Computed values

Ge5Si [Imm2] (ε_biax = +1.5% in the (001) plane, all other strains zero) was studied in GFN1-xTB (tight binding) (remark: doubtful: the gap is so narrow that the bands may be inverted), where its electron effective mass equals 0.01 electron masses.
In the lab, Cu2O (Pn-3m) shows an electron mass of 1 m_e. Within DFT-PBEsol, Cu2O [Pn-3m] is found to have an electron effective mass of 0.94 electron masses.
Within DFT-PBEsol, ordered Hf0.5Zr0.5O2 [P2_1/m] (-1.5% (010) biaxial strain) is found to have an electron effective mass of 0.82 electron masses.
Within DFT (LDA), Zr3Si3N8 [Pm] (remark: doubtful) is found to have an electron effective mass of 1.02 electron masses.
When SiO2 (amorphous) is measured, the electron mass is 0.5 m_e (film, tunnelling effective mass, thermally grown thin oxide, Fowler-Nordheim tunnelling). Within DFT-r2SCAN, low cristobalite (SiO2) (+2.4% [100] uniaxial strain) is found to have an electron effective mass of 0.54 electron masses.
MgBaNa2PNO8 [P3] (under uniaxial strain of +3.6% in the [11-20] direction, other dimensions fixed) was studied in rev-vdW-DF2, where its electron effective mass equals 0.56 electron masses.
Within PBE+D3(BJ), ordered Ga0.625Al0.375Se [P3m1] (ε_biax = +2% in the (0001) plane, all other strains zero) is found to have an electron effective mass of 0.13 electron masses.
SnSi2C3 [Cm] (+1.5% (001) biaxial strain) was studied in DFT-PBE, where its electron effective mass equals 0.32 electron masses.
As measured, unstrained C (diamond, Fd-3m) has an electron mass of 0.386 m_e (single crystal, conductivity, time-resolved cyclotron resonance). lonsdaleite (C) [P63/mmc] (-2% biaxial strain in the (0001) plane) was studied in SCC-DFTB (tight binding), where its electron effective mass equals 0.38 electron masses.
As measured, SiC (α, wurtzite, P63mc) has an electron mass of 0.6 m_e. Within DFT-r2SCAN, 19H-SiC is found to have an electron effective mass of 0.40 electron masses.
Within DFT (LDA), ordered In0.75Al0.25P0.25As0.75 [R3m] (remark: doubtful: the gap is so narrow that the bands may be inverted) is found to have an electron effective mass of 0.03 electron masses.
Within DFT-PBE, ZnSnO3 [R3c] (+3% biaxial strain in the (0001) plane, other dimensions held) is found to have an electron effective mass of 0.14 electron masses.
ordered In0.4Al0.6P0.6As0.4 [R3m] (ε_biax = +2.4% in the (0001) plane, all other strains zero) was studied in SCAN, where its electron effective mass equals 0.11 electron masses.
Within DFT-r2SCAN, VTaO5 [Pm] (remark: doubtful) is found to have an electron effective mass of 0.90 electron masses.
Within DFT-r2SCAN, GeSiO4 [I-4] (-1.2% biaxial strain in the (110) plane) is found to have an electron effective mass of 0.53 electron masses.
Within DFT-PBEsol, CuSbSe2O8 [Pm] (remark: doubtful: the gap is so narrow that the bands may be inverted) is found to have an electron effective mass of 1.27 electron masses.